DFT results

1. ordered GaSe0.75S0.25 in P3m1, trigonal, Al_Ga (site 1 of 4), site fraction 1/16: PBE+D3(BJ) a 3.738 Å, c-axis length 15.76 Å, average distance from the dopant site to its 4 nearest neighbors 2.444 Å, lattice volume change on a per-atom basis -0.002 %
2. H6HgNa2Zn in Fm-3m, cubic: DFT-PBEsol average DOS within approximately ±0.4 eV of the Fermi level 0.105 states/eV per atom, Hill-averaged shear modulus G_H 16.90 GPa, VRH Young's modulus 45.76 GPa, highest zone-center phonon frequency of the computed cell 1325 cm⁻¹
3. Ga3As2Sb in Imm2: DFT-PBEsol atomic volume 24.8 Å^3/atom
4. HfO8Sn3 in Cmmm, orthorhombic, Hf_Sn^{0} (site 1 of 2), 24 atoms per supercell: DFT-PBEsol calculated widest gap in the density of states around E_F 1.947 eV, calculated gap between the highest occupied and lowest unoccupied levels 1.947 eV
5. (0 0 1) Al2Co surface in I4/mmm, tetragonal, film 16.6 angstroms in thickness: DFT-PBE average DOS within approximately ±0.2 eV of the Fermi level 0.695 states/eV per atom
6. (0 1 0) ordered Mg0.5Zn0.5O surface in C2/m, monoclinic, film 6.1 angstroms in thickness: HSE06@PBE ionisation energy 6.35 eV
7. AlN (aluminum nitride), V_N^{0}, supercell size: 36 atoms, chemical potential limit: N-rich: DFT (LDA) (remark: doubtful: it includes the strain energy of another functional's geometry) formation energy E_f 6.81 eV
8. Ge3Si2Sn in P3m1, trigonal, V_Sn^{0}, 24 atoms per supercell: MS2 average DOS within approximately ±0.4 eV of the Fermi level 0.245 states/eV per atom
9. Al6As2PSb3 in Cm, monoclinic: PBE+D3(BJ) atomic volume 25.4 Å^3/atom
10. (1 0 0) PdPtSn8 surface in C222, orthorhombic, film 6.4 angstroms in thickness: DFT-PBEsol average nearest-neighbor distance ⟨d_NN⟩ 2.740 Å, distance between the top and bottom atomic planes of the slab 4.290 Å, shortest interatomic distance 2.666 Å
11. Br2CdI2Sn in C2/m, monoclinic: DFT (LDA) calculated band-gap energy 1.59 eV
12. AlSbV6 in Pm-3, cubic: DFT-PBE a 4.876 Å
13. (10-10) hexagonal close-packed nickel surface, film 12.9 angstroms in thickness: DFT-PBE average DOS within approximately ±0.2 eV of the Fermi level 1.982 states/eV per atom, spin polarization around the Fermi energy -82.50 %, maximum site-projected spin moment 0.759 μB
14. O6SnTi2 in C2, monoclinic: MACE-MPA-0 (machine-learned potential) atomic volume 19.9 Å^3/atom
15. Al2GaN3 in Cm, monoclinic, V_N^{0} (site 3 of 6), 24 atoms per supercell: DFT-PBE mean radial shift ⟨Δr⟩ of the defect's first neighbours (negative if inward) -0.061 Å, max. displacement of host atoms 0.126 Å
16. (1 0 0) AlAsIn2P2 surface in Imm2, orthorhombic, film 4.2 angstroms in thickness: DFT-PBE E_surf 0.49 J/m2
17. Ca2PbO4 (calcium orthoplumbate) in Pbam, orthorhombic, (0 1 0)-oriented surface, film 5.0 angstroms in thickness: PBE+D3 ionisation energy 4.76 eV
18. ordered Hf0.5Ti0.5C in P4/mmm, tetragonal, W_Ti, site fraction 1/8: DFT-PBEsol substitutional energy 1.08 eV
19. AlCu2InO4 in C2/m, monoclinic: DFT-PBEsol (remark: without LO-TO splitting) highest-frequency Γ mode without LO–TO splitting 710 cm⁻¹
20. (1 1 0) L10 NiPt surface in P4/mmm, tetragonal, film 3.8 angstroms in thickness: DFT-PBE average nearest-neighbor distance ⟨d_NN⟩ 2.549 Å, distance between the top and bottom atomic planes of the slab 1.879 Å, shortest interatomic distance 2.549 Å
21. (1 0 0) TiAl3-type Ga3Nb surface, film 5.7 angstroms in thickness: WC (remark: doubtful: it includes the strain energy of another functional's geometry) E_surf 1.79 J/m2
22. (11-20) CGe3 surface in P3m1, trigonal, film 7.2 angstroms in thickness: revPBE+D3(BJ) ionisation energy 4.34 eV
23. B3GaPSb3 in R3m, rhombohedral: DFT-PBEsol bulk modulus 96 GPa
24. (10-11) ilmenite-type LN surface in R-3, rhombohedral, film 8.7 angstroms in thickness: MACE-MPA-0 (machine-learned potential) E_surf 0.68 J/m2